Simulation summary

- rhombohedral TaNb<sub>2</sub>C<sub>2</sub> in R-3m: HSE06 calculated band gap 0.00 eV
- Ba4ZnCd3Sn4 in Imm2: HISS calculated band gap 0.00 eV
- Mo2PtAg in Pmm2: HSE06 calculated band gap 0.00 eV
- monoclinic Sn<sub>3</sub>Ge<sub>3</sub>Se<sub>2</sub>Te<sub>4</sub> in Cm, at 1.5 GPa: LDA calculated band gap 0.32 eV
- monoclinic VBiO<sub>5</sub> in C2/c, +1.5% biaxial strain parallel to (001): LDA calculated band gap 0.76 eV
- alpha-V<sub>2</sub>O<sub>5</sub>: HSE06 calculated band gap 3.42 eV [lab value: band gap 2.17 eV]
- tetragonal GeMoCSn in P-4m2: HSE06 calculated band gap 0.00 eV
- monoclinic CdIn<sub>2</sub>Se<sub>2</sub>Te<sub>2</sub> in C2: HSE06 calculated band gap 1.55 eV